Computed values

## the aqueous cleavage of the Si-O bond of Si(OSi(OH)3)2(OH)-OSi(OH)3 (a cluster model of SiO2) by HF with H3O⁺, 3 further explicit waters, etchant at 1 mol/L, its parts already together, associative path
ωB97M-V/C-PCM//B3LYP-D4 results
remark: this method missed its lab check
Gibbs energy of the reactant complex relative to the separated reactants (25 °C): 32.7 kJ/mol
Gibbs energy of the first transition state relative to the separated reactants (Si-F forms and H transfer, 25 °C): 61.0 kJ/mol
Gibbs energy of the intermediate relative to the separated reactants (adduct, 25 °C): 48.5 kJ/mol
Gibbs energy of the second transition state relative to the separated reactants (Si-O breaks and H transfer, 25 °C): 69.7 kJ/mol
Gibbs energy of the product complex relative to the separated reactants (25 °C): 15.6 kJ/mol

## the aqueous cleavage of the Si-O bond of Si(OH)2-O in the ring Si(OH)2O(Si(OH)2O)2 (a cluster model of strained SiO2) by acid hydrolysis with H3O⁺, 3 further explicit waters, etchant at 1 mol/L, associative path
r2SCAN-D4/SMD//B3LYP-D4 results
remark: this method missed its lab check; probably too high, as the hydronium must stay beside the bond
Gibbs energy of the reactant complex relative to the separated reactants (25 °C): 15.8 kJ/mol
Gibbs energy of the first transition state relative to the separated reactants (Si-O forms, 25 °C): 69.5 kJ/mol
Gibbs energy of the first intermediate relative to the separated reactants (adduct, 25 °C): 58.6 kJ/mol
Gibbs energy of the second transition state relative to the separated reactants (H transfer, 25 °C): 78.2 kJ/mol
Gibbs energy of the second intermediate relative to the separated reactants (adduct, 25 °C): 82.6 kJ/mol
Gibbs energy of the third transition state relative to the separated reactants (Si-O breaks and H transfer, 25 °C): 86.0 kJ/mol

## aqueous cleavage of the Ge-O bond of Ge(OH)3-OSiH3 (a cluster model of SiGe's oxide) by two HF, 3 additional explicit water molecules, 1 M preassociated etchant, associative pathway
ωB97M-V/SMD//B3LYP-D4 results
remark: this method missed its lab check
Gibbs energy of the reactant complex relative to the separated reactants (25 °C): 31.2 kJ/mol
Gibbs energy of the first transition state relative to the separated reactants (Ge-F forms and H transfer, 25 °C): 38.9 kJ/mol
Gibbs energy of the first intermediate relative to the separated reactants (adduct, 25 °C): 20.4 kJ/mol
Gibbs energy of the second transition state relative to the separated reactants (2 H transfers, 25 °C): 26.3 kJ/mol
Gibbs energy of the second intermediate relative to the separated reactants (adduct, 25 °C): 2.8 kJ/mol
Gibbs energy of the third transition state relative to the separated reactants (Ge-F forms and H transfer, 25 °C): 36.8 kJ/mol

## cleavage of the Y–O bond by aqueous F⁻ in the Y(OH)F(H2O)-OY(OH)2(H2O) cluster model of Y2O3, 3 added explicit waters, c(etchant) = 1 mol/L, via initial addition of the new group to the metal
PBE0-D3(BJ)/SMD//B3LYP-D4 results
remark: this method missed its lab check; includes the metal's uptake of water; the metal may hold too few waters; forms with a further bridge, which can be much lower, were left out
Gibbs energy of the reactant complex relative to the separated reactants (25 °C): -26.2 kJ/mol
Gibbs energy of the first transition state relative to the separated reactants (Y-F forms, 25 °C): -12.0 kJ/mol
Gibbs energy of the intermediate relative to the separated reactants (with the bond whole and a new group other than water on the metal, 25 °C): -63.3 kJ/mol
Gibbs energy of the second transition state relative to the separated reactants (Y-O breaks, 25 °C): -28.5 kJ/mol
Gibbs energy of the product complex relative to the separated reactants (25 °C): -34.1 kJ/mol

## Si–N bond cleavage in the silicon nitride cluster model Si(NH2)3-N(SiH3)2 by HF with acetic acid in aqueous solution, 3 additional explicit water molecules, 1 M preassociated etchant, associative pathway
LC-ωPBE-D3(BJ)/SMD//B3LYP-D4 results
remark: this method missed its lab check
Gibbs energy of the reactant complex relative to the separated reactants (25 °C): -11.9 kJ/mol
Gibbs energy of the first transition state relative to the separated reactants (Si-F forms, 25 °C): 3.2 kJ/mol
Gibbs energy of the first intermediate relative to the separated reactants (adduct, 25 °C): -50.0 kJ/mol
Gibbs energy of the second intermediate relative to the separated reactants (adduct, 25 °C): -64.9 kJ/mol
Gibbs energy of the third transition state relative to the separated reactants (Si-O forms, 25 °C): -36.9 kJ/mol
Gibbs energy of the third intermediate relative to the separated reactants (adduct, 25 °C): -55.4 kJ/mol

## the aqueous cleavage of the Hf-O bond of Hf(OH)3-OSi(OH)3 (a cluster model of a silicate of Hf) by HF2⁻, 3 further explicit waters, etchant at 1 mol/L, a path on which the metal first binds the new group
PBE0-D3(BJ)/SMD//B3LYP-D4 results
remark: this method missed its lab check; includes the metal's uptake of water; the metal may hold too few waters; forms with a further bridge, which can be much lower, were left out
Gibbs energy of the reactant complex relative to the separated reactants (25 °C): -48.5 kJ/mol
Gibbs energy of the first transition state relative to the separated reactants (Hf-F forms, 25 °C): -13.1 kJ/mol
Gibbs energy of the first intermediate relative to the separated reactants (with the bond whole and a new group other than water on the metal, 25 °C): -88.3 kJ/mol
Gibbs energy of the second transition state relative to the separated reactants (Hf-F forms, 25 °C): -35.9 kJ/mol
Gibbs energy of the second intermediate relative to the separated reactants (with the bond whole and a new group other than water on the metal, 25 °C): -104.5 kJ/mol
Gibbs energy of the third transition state relative to the separated reactants (2 H transfers, 25 °C): -71.4 kJ/mol

## Si–N bond-breaking reaction between H2PO4⁻ and a cluster mimicking silicon nitride (SiF3-NHSiH3) under aqueous conditions, with 3 extra explicit water molecules and 1 M etchant, via an associative route
r2SCAN-D4/SMD//B3LYP-D4 results
remark: this method missed its lab check
Gibbs energy of the reactant complex relative to the separated reactants (25 °C): 14.4 kJ/mol
Gibbs energy of the first transition state relative to the separated reactants (Si-O forms, 25 °C): 20.7 kJ/mol
Gibbs energy of the first intermediate relative to the separated reactants (adduct, 25 °C): -23.8 kJ/mol
Gibbs energy of the second transition state relative to the separated reactants (2 H transfers, 25 °C): 3.9 kJ/mol
Gibbs energy of the second intermediate relative to the separated reactants (adduct, 25 °C): -19.5 kJ/mol
Gibbs energy of the third transition state relative to the separated reactants (Si-O forms and H transfer, 25 °C): 3.9 kJ/mol

## aqueous cleavage of the Si-N bond of Si(OH)3-NH2 (a cluster model of silicon nitride) by NH2OH (by its O), with 3 extra explicit water molecules and 1 M etchant, via an associative route
PBE0-D3(BJ)/SMD//B3LYP-D4 results
remark: this method missed its lab check
Gibbs energy of the reactant complex relative to the separated reactants (25 °C): 15.0 kJ/mol
Gibbs energy of the first transition state relative to the separated reactants (Si-O forms, 25 °C): 46.1 kJ/mol
Gibbs energy of the first intermediate relative to the separated reactants (adduct, 25 °C): 18.7 kJ/mol
Gibbs energy of the second intermediate relative to the separated reactants (adduct, 25 °C): -0.4 kJ/mol
Gibbs energy of the third transition state relative to the separated reactants (Si-N breaks, 25 °C): 22.6 kJ/mol
Gibbs energy of the product complex relative to the separated reactants (25 °C): -25.8 kJ/mol